{"formula": "Hf₃S₄Se₂", "case": "2D sheet", "xc": "PBE", "electron affinity [eV]": 5.03}
{"formula": "MoTe2", "case": "sheet", "xc": "PBE", "electron affinity [eV]": 3.79}
{"formula": "MoS₅SeW₂", "case": "2D sheet, uniaxial Δa/a0 = -1%, with a the shortest lattice vector", "xc": "PBEsol", "remark": "doubtful", "electron affinity [eV]": 4.00}
{"formula": "BiSbTe₃", "case": "2D sheet, ε_biax = +3% in plane", "xc": "HSE06", "remark": "doubtful", "electron affinity [eV]": 4.75}
{"formula": "SSeSn", "case": "2D sheet, ε_biax = -1.2% in plane", "xc": "PBEsol", "remark": "doubtful", "electron affinity [eV]": 5.04}
{"formula": "WTe₂ (tungsten telluride)", "case": "2D sheet, ε_biax = +1% in plane", "xc": "WC", "electron affinity [eV]": 3.82}
{"formula": "CdS (cadmium(II) sulfide)", "case": "2D sheet", "xc": "vdW-DF2", "electron affinity [eV]": 4.87}
{"formula": "Bi₂Te₃ (bismuth(III) telluride)", "case": "2D sheet", "xc": "PBEsol+D3", "electron affinity [eV]": 4.32}
{"formula": "Bi₂SeTe₂", "case": "2D sheet", "xc": "HSE06", "remark": "doubtful", "electron affinity [eV]": 4.83}
{"formula": "Sb₂Se₂Te", "case": "2D sheet", "xc": "r2SCAN", "remark": "doubtful", "electron affinity [eV]": 4.26}
{"formula": "AlSb (aluminium antimonide)", "case": "2D sheet", "xc": "rSCAN", "electron affinity [eV]": 4.01}
{"formula": "SSeW", "case": "2D sheet", "xc": "PBE", "remark": "doubtful", "electron affinity [eV]": 4.10}